According to PBEsol, Mg2AuSn in P4/mmm has a room-temperature resistivity of 7.9 micro-ohm cm. According to r2SCAN, ZrTi2CuO in I4/mcm (on the lattice of ZrTi2PdO) has a room-temperature resistivity of 101.4 micro-ohm cm. At the PBEsol level, Rh3Pd in I4/mmm shows a room-temperature resistivity of 9.0 micro-ohm cm. At the PBEsol level, TiTa2Si2 in P4/mbm shows a room-temperature resistivity of 25.6 micro-ohm cm. At the r2SCAN level, Sr2Ga2Al in Immm shows a room-temperature resistivity of 56.0 micro-ohm cm. According to r2SCAN, MgScAu2 in P63/mmc has a room-temperature resistivity of 24.4 micro-ohm cm. According to r2SCAN, La2Ir2Ni in Immm has a room-temperature resistivity of 38.9 micro-ohm cm. According to r2SCAN, TaNbWCu in P4mm has a room-temperature resistivity of 32.5 micro-ohm cm. At the r2SCAN level, TaTiGe2Si2 in C2 shows a room-temperature resistivity of 15.5 micro-ohm cm. At the r2SCAN level, HfNbMo3 in R3m (on the lattice of TaNbMo3) shows a room-temperature resistivity of 10.9 micro-ohm cm. According to PBEsol, Y3Mg2In in P4/mmm (on the lattice of Y3Ag2In) has a room-temperature resistivity of 74.4 micro-ohm cm. At the PBEsol level, Hf4ZnGaC2 in P-6m2 shows a room-temperature resistivity of 40.1 micro-ohm cm. According to PBEsol, MgZr2Cu in P4mm has a room-temperature resistivity of 32.3 micro-ohm cm. At the PBEsol level, ZrNbCSn in P-3m1 shows a room-temperature resistivity of 20.7 micro-ohm cm. At the r2SCAN level, Sr3InO in Pm-3m (+2% biaxial strain in the (001) plane, other dimensions held) shows a room-temperature resistivity of 70.0 micro-ohm cm. According to r2SCAN, Ta4GeSi7 in Pmm2 has a room-temperature resistivity of 10.5 micro-ohm cm. According to PBEsol, YAuSi in P-62m (remark: doubtful) has a room-temperature resistivity of 96.8 micro-ohm cm. According to PBEsol, Sr5Mg in P-62m (on the lattice of Ca5Mg) (remark: doubtful) has a room-temperature resistivity of 87.8 micro-ohm cm. At the r2SCAN level, Mg3AgGa2Al3 in P-62m shows a room-temperature resistivity of 10.4 micro-ohm cm. At the PBEsol level, ordered Nb0.75Ta0.25Mo in P4/mmm shows a room-temperature resistivity of 4.5 micro-ohm cm. According to PBEsol, Ca2Mg3Pd in R-3m has a room-temperature resistivity of 14.4 micro-ohm cm. According to PBEsol, Si5C in P3m1 (remark: doubtful) has a room-temperature resistivity of 88.2 micro-ohm cm. According to r2SCAN, TaTiWMo in P4mm has a room-temperature resistivity of 17.2 micro-ohm cm. At the PBEsol level, NbCuZn in P-6m2 shows a room-temperature resistivity of 34.9 micro-ohm cm. According to r2SCAN, SrPt2B2C in I4/mmm has a room-temperature resistivity of 15.9 micro-ohm cm. At the PBEsol level, Mo4W3Al in Pmmm (on the lattice of Ta4W3Al) shows a room-temperature resistivity of 37.9 micro-ohm cm. At the PBEsol level, TiRu7 in Fmm2 shows a room-temperature resistivity of 24.8 micro-ohm cm. According to PBEsol, CaZnSi in Imma has a room-temperature resistivity of 16.5 micro-ohm cm. At the r2SCAN level, Y3HfAl8 in P3m1 shows a room-temperature resistivity of 28.3 micro-ohm cm. At the PBEsol level, Ti4LiAg in P4/mmm shows a room-temperature resistivity of 37.9 micro-ohm cm. According to r2SCAN, WRh2Cu in Pmmm has a room-temperature resistivity of 11.9 micro-ohm cm. At the PBEsol level, Ga3NAs2 in P3m1 (at 3 GPa) (remark: doubtful) shows a room-temperature resistivity of 77.3 micro-ohm cm.